First-principles data

crystal & space group & functional & computed band gap [eV] \\
\hline
ordered Ga0.5Al0.5P0.5Sb0.5 & Pmm2 & DFT (PBE) & 0.3 \\